Computed values

| compound | space group | system | functional | remark | surface energy [J/m²] | observed |
|---|---|---|---|---|---|---|
| Mg<sub>2</sub>SbN | P6<sub>3</sub>/mmc | (20-21) slab | r2SCAN meta-GGA | - | 0.9 | - |
| Sr<sub>4</sub>Sn<sub>2</sub>Se<sub>9</sub> (strontium tin selenide) | Pbam | (1 0 1) slab | r2SCAN+rVV10 | - | 0.6 | - |
| intermetallic TiTa<sub>3</sub>Nb<sub>2</sub> | Cmmm | (1 0 0) slab | r2SCAN meta-GGA | - | 2.3 | - |
| HgSnAs<sub>2</sub> (mercury tin arsenide) | I-42d | (1 1 0) slab | r2SCAN+rVV10 | - | 0.6 | - |
| intermetallic Th<sub>2</sub>Mg<sub>3</sub>Cd | P6<sub>3</sub>/mmc | (20-23) slab | r2SCAN+rVV10 | - | 1.3 | - |
| intermetallic Ta<sub>5</sub>Mo | P4/mmm | (1 1 1) slab | r2SCAN+rVV10 | - | 3.2 | - |
| Zr2AuZn | Pmmn | (110) surface | r2SCAN meta-GGA | - | 1.6 | - |
| MgTi<sub>2</sub>O<sub>4</sub> (magnesium titanium oxide) | Cmcm | (1 3 0) slab | r2SCAN meta-GGA | - | 1.3 | - |
| HfCuGeAs | P4/nmm | (1 1 3) slab | r2SCAN meta-GGA | - | 1.4 | - |
| CdBe4Te5 | I-4m2 | (100) surface | r2SCAN+rVV10 | - | 0.5 | - |
| Hf2Ir | Pnma | (001) surface | r2SCAN meta-GGA | - | 2.0 | - |
| Mn<sub>4</sub>Pt<sub>10</sub>ZnGe (manganese platinum zinc germanide) | P2/m | (1 0 0) slab | r2SCAN meta-GGA | - | 1.9 | - |
| HfTiB<sub>4</sub> (hafnium titanium boride) | P6/mmm | (0001) slab | r2SCAN meta-GGA | - | 4.1 | - |
| ZrTaCo4 | F-43m | (211) surface | r2SCAN meta-GGA | - | 2.5 | - |
| Ba<sub>8</sub>In<sub>8</sub>O<sub>19</sub> (barium indium oxide) | Cm | (0 0 1) slab | r2SCAN meta-GGA | may be polar | 1.0 | - |
| Lu<sub>8</sub>Y<sub>7</sub>FeO<sub>16</sub>(O<sub>2</sub>)<sub>8</sub> | Cm | (1 2 0) slab | r2SCAN meta-GGA | - | 1.0 | - |
| Er3Cu4Ge4 | Immm | (121) surface | r2SCAN meta-GGA | - | 1.3 | - |
| Sr<sub>5</sub>Fe<sub>5</sub>O<sub>14</sub> (strontium iron oxide) | C2/m | (1 1 -1) slab | r2SCAN meta-GGA | - | 1.1 | - |
| Ca<sub>2</sub>MnGe<sub>2</sub>O<sub>7</sub> | P-42<sub>1</sub>m | (1 1 1) slab | r2SCAN meta-GGA | may be polar | 0.8 | - |
| pyrochlore Cd<sub>2</sub>Ru<sub>2</sub>O<sub>7</sub> | - | (3 1 1) slab | r2SCAN meta-GGA | may be polar | 1.5 | - |
| Pd<sub>3</sub>Se<sub>2</sub> (palladium selenide) | R32 | (11-23) slab | r2SCAN meta-GGA | - | 0.7 | - |
| Ti | Fm-3m | (1 0 0) slab | r2SCAN meta-GGA | - | 1.7 | Ti (P63/mmc): mean surface energy 1.7 J/m² |
| RuVTe<sub>3</sub> (ruthenium vanadium telluride) | P2<sub>1</sub>/m | (1 0 0) slab | r2SCAN+rVV10 | - | 0.2 | - |
| GaAlSbAs | R3m | (01-18) slab | r2SCAN+rVV10 | - | 0.8 | - |
| Ag<sub>2</sub>HgGeSe<sub>2</sub>S<sub>2</sub> | C2 | (2 0 -1) slab | r2SCAN meta-GGA | perhaps lowered by a distortion | 0.3 | - |
| HgIn4Se3 | Pmn21 | (211) surface | r2SCAN+rVV10 | - | 0.4 | - |
| HgAsP | R3m | (11-20) slab | r2SCAN+rVV10 | perhaps lowered by a distortion | 0.7 | - |
| intermetallic HfAu<sub>3</sub> | Pmmn | (0 1 1) slab | r2SCAN meta-GGA | - | 1.3 | - |
| BiInTe | Pnma | (001) surface | r2SCAN+rVV10 | - | 0.4 | - |
| Zn<sub>2</sub>GeSiAs<sub>4</sub> | I-4 | (1 0 2) slab | r2SCAN+rVV10 | - | 0.9 | - |
| Sc15OsMo8O48 | Fmm2 | (20-1) surface | r2SCAN meta-GGA | may be polar | 0.8 | - |
| Mn$_{2}$Si$_{2}$Y (116) | I4/mmm | - | r2SCAN meta-GGA | - | 1.7 | - |